First-principles data

the (1 1 0) K2NaCrH6 surface (No. 225) (5.7 Å film) was studied in MACE-MPA-0+D3(BJ) (machine-learned potential), where its surface energy equals 0.68 J/m².
Within BEEF-vdW, the (11-20) surface of MgCdZn2Te4 (R3m) (11.0 Å film) is found to have an ionization potential of 5.55 eV.
Within DFT (r2SCAN), substitutional tantalum on the vanadium site in VIr6Rh (No. 123) (1 in 4) is found to have a lattice constant a of 3.832 Å, a lattice constant c of 7.677 Å, a mean distance from the doped site to its 12 nearest neighbours of 2.725 Å and a change in volume per atom of 0.999 %.
the (1 0 1) La2Y4Sn3O2 surface (No. 139) (4.6 Å film) was studied in MS1, where its work function equals 2.62 eV.
HfPd5In4 (No. 123) was studied in BEEF-vdW, where its density of states within about 0.2 eV of the Fermi level equals 0.360 states/eV per atom.
Within hybrid DFT (HSE06), the (10-10) NbPdSi surface (No. 189) (9.2 Å film) is found to have a theoretical band gap of 0.00 eV.
Fr5PtPoO2 (No. 123) was studied in DFT (r2SCAN) (remark: doubtful: the average over energy may be far from the value at the Fermi level itself, and can even change the other way), where its density of states within about 0.4 eV of the Fermi level equals 0.586 states/eV per atom.
Within r2SCAN+rVV10, a neutral strontium monovacancy in Sr2CoNbO6 (No. 225) (40-atom cell, from the pure elements) (remark: doubtful: the cells may be in different spin or electronic states, so their differences needn't come from the stated change) is found to have a defect formation energy of 11.57 eV.
Within DFT (PBEsol), neutral hydrogen at an interstitial site in La2ZnGe (No. 225) (32-atom cell) is found to have a density of states within about 0.4 eV of the Fermi level of 0.694 states/eV per atom.
Within DFT (PBEsol), substitutional rhodium on the tin site in A15 V3Sn (25% Rh) is found to have a density of states within about 0.4 eV of the Fermi level of 1.253 states/eV per atom.
Within DFT (LDA), substitutional antimony on the tin site in hexagonal Ni3Sn (1 in 6) (remark: doubtful: it includes the strain energy of another functional's geometry) is found to have a substitution energy of 0.03 eV.
the (1 1 0) ordered Cd0.75Zn0.25Te surface (No. 26) (8.6 Å film) was studied in hybrid DFT (HSE06), where its surface energy equals 0.32 J/m².
Within DFT (r2SCAN), the (11-20) SrLaZn2Si2 surface (No. 164) (4.2 Å film) is found to have a mean distance to the nearest neighbour of 2.639 Å, a distance between the film's outermost nuclei of 2.137 Å and a shortest distance between two atoms of 2.352 Å.
Substitutional arsenic on the tellurium site in Cd4HgSeTe4 (No. 82) (1 in 12) was studied in DFT (r2SCAN), where its substitution energy equals 1.53 eV.
Within DFT (PBEsol), the (0 1 0) CoFe2Se4 surface (No. 12) (6.9 Å film) is found to have a density of states within about 0.2 eV of the Fermi level of 0.740 states/eV per atom, a spin polarisation near the Fermi level of -14.22 % and a largest spin moment on one atom of 1.677 μB.
Sr3Sn2GeF18 (No. 155) was studied in hybrid DFT (HSE06), where its theoretical band gap equals 7.90 eV.